Computed values

1. amorphous InGa₃Zn₂O₈ capped with amorphous Al₂O₃, Al atom (bonded to 4 O at 1.77 to 2.01 Å and 1 N at 2.01 Å; bonded to the added N; 0.1 Å into the amorphous InGa3Zn2O8 from the interface) at N on O's site with added H (charge 0; 1.0 Å into the amorphous InGa3Zn2O8 from the interface) in a stack: r2SCAN ΔSCF on HSE06 geometries (remark: atoms' shifts narrowly missed their lab check; one small model of the interface; the frozen core made Al's shifts 12% off in test molecules) ΔBE (Al 2p, same atom, with defect minus without) -0.10 eV
2. (0001) GaN capped with Al₂O₃, Al atom (bonded to 1 H at 1.67 Å and 4 O at 1.82 to 1.93 Å; bonded to the added H; 2.0 Å into the amorphous Al2O3 from the interface at the Ga face (0001) of GaN) at an O vacancy with added 2 H (charge 0; 0.7 Å into the amorphous Al2O3 from the interface at the Ga face (0001) of GaN) in a stack: HSE06 ΔSCF (remark: atoms' shifts narrowly missed their lab check; one small model of the interface; the glass has partly ordered; the frozen core made Al's shifts 12% off in test molecules) ΔBE (Al 2p, same atom, with defect minus without) -0.13 eV
3. polar-oriented Al₀.₂₅Ga₀.₇₅N with Si₃N₄ overlayers, Al atom (bonded to 4 N at 1.87 to 1.93 Å; 2.0 Å from the defect's centre; 3.1 Å into the Al0.25Ga0.75N from the interface at the N face (000-1) of Al0.25Ga0.75N) at interstitial H (charge +1; 5.1 Å into the Al0.25Ga0.75N from the interface at the N face (000-1) of Al0.25Ga0.75N) in a stack: PBEsol ΔSCF on HSE06 geometries (remark: atoms' shifts narrowly missed their lab check; one small model of the interface; the frozen core made Al's shifts 12% off in test molecules) ΔBE (Al 2p, same atom, with defect minus without) 0.39 eV, initial-state part of the defect-induced Al 2p BE shift (same atom, with vs. without the defect) 0.42 eV, final-state contribution to the Al 2p core-level shift relative to the same atom without the defect -0.03 eV
4. rhombohedral perovskite lanthanum aluminum oxide, Mg-on-Al substitution neighboring a N-on-O substitution, charge +2, atom: Al with 4 O at 1.72 to 1.96 Å and 1 N at 1.84 Å, 1.8 Å from the defect: HSE06 ΔSCF on r2SCAN geometries (remark: such values missed their lab check, which had only other elements) Al 2p core-level shift relative to the perfect crystal 0.22 eV
5. amorphous InGaZnO₄ capped with amorphous Al₂O₃, Al atom (bonded to 4 O at 1.76 to 1.83 Å; 2.7 Å from the defect's centre; 1.7 Å into the amorphous Al2O3 from the interface) at an O vacancy with added N (charge +4; spin moment 1 μB; 0.4 Å into the amorphous Al2O3 from the interface) in a stack: r2SCAN ΔSCF on HSE06 geometries (remark: atoms' shifts narrowly missed their lab check; one small model of the interface; the mean of any spin-split line; includes a wider rearrangement of the stack; an unsure alignment; atoms move off their sites; the passivant doesn't stay bonded at the defect; the frozen core made Al's shifts 12% off in test molecules) ΔBE (Al 2p, same atom, with defect minus without) 1.91 eV